Simulation summary

O1 Se2 Te1 Zn4 (P-42m, tetragonal) / DFT-PBE / heat of formation -0.68 eV per atom
Mg4ZnO5 (Immm), (010) surface, 4.2 Å film / DFT (LDA) (remark: doubtful: it includes the strain energy of another functional's geometry) / surface formation energy 1.20 J m-2
Mg3P2 (P-3m1), neutral O interstitial, 30-atom cell / HSE06@PBE / calculated widest gap in the density of states around EF 1.991 eV / calculated energy gap between occupied and unoccupied states 1.991 eV [observed: undoped Mg3P2 (Ia-3): band gap = 1.6 eV (approximate value)]
ordered Sc0.625Al0.375N (P-6m2, hexagonal), neutral antisite aluminum on the scandium sublattice (site 3 of 3), 48-site supercell, all Δμ = 0 relative to the elemental phases / SevenNet-l3i5 (machine-learned potential) / defect formation energy 0.56 eV